Calculated properties

r2SCAN run on Fe2CoPt5 (Pbam) finished: magnetisation = 1.10 T, spin polarisation at Fermi level = -16 %
r2SCAN run on tetragonal CaNiRuGe2 (calcium nickel ruthenium germanide) (I-4m2, No. 119) finished: wavelength (dip in reflectance) = 490 nm, reflectance (dip in reflectance) = 36 %
r2SCAN run on hexagonal Gd3CoAl3Si2 (gadolinium cobalt aluminum silicide) (P-62m, No. 189) finished: volume = 19 Å³/atom
r2SCAN+rVV10 run on Y2Bi2O (C2/m) finished: electrons per atom (filled shells, Y 4d) = 1.7, band centre from the Fermi level (filled shells, Y 4d) = -3.48 eV, electrons per atom (filled shells, Bi 6s) = 1.7, band centre from the Fermi level (filled shells, Bi 6s) = -11.03 eV, electrons per atom (filled shells, Bi 6p) = 3.6, band centre from the Fermi level (filled shells, Bi 6p) = -2.53 eV